Calculated properties

| Formula | Symmetry | Case | Functional | Result |
|---|---|---|---|---|
| C₂SiTi | P6₃mc | -0.75% strain applied along the [112̄0] axis | DFT (LDA) | calculated lowest direct band-gap energy E_dir 1.114 eV |
| ordered PbS₀.₆₂₅Se₀.₁₂₅Te₀.₂₅ | P2/m | +3% strain applied along the [001] axis | DFT-HSE06 | calculated lowest direct band-gap energy E_dir 0.628 eV; E_strain 3.785 meV atom⁻¹; uniaxial stress (+ tensile, − compressive) 1.622 GPa |
| CdSeSnTe | P4/mmm | - | PET-OMat-S (machine-learned potential) | E_f -0.33 eV atom⁻¹ |
| CoNi₃Si₄V₄ | Pmm2 | - | vdW-DF-C09 | calculated energy gap 0.00 eV |
| C₄H₉PO₄S | Pc | +2% strain applied along the [001] axis | r2SCAN0 | calculated energy gap 6.39 eV |
| BaTiPb2O6 | P4mm | - | DFT-r2SCAN | E_f -2.24 eV atom⁻¹ |
| CoIr₂Mo | Cmcm | - | DFT-r2SCAN | first-shell Co bond distance (max.) 2.706 Å |
| CoFe₄Ni₃ | C2 | - | PET-OMat-S (machine-learned potential) | G_Hill 58.42 GPa; VRH Young's modulus 155.9 GPa; Poisson's ratio (Voigt–Reuss–Hill average) 0.335; longitudinal sound velocity vl (polycrystalline) 5.269 km s⁻¹; isotropic aggregate VS 2.628 km s⁻¹; θD from elastic constants 391.8 K |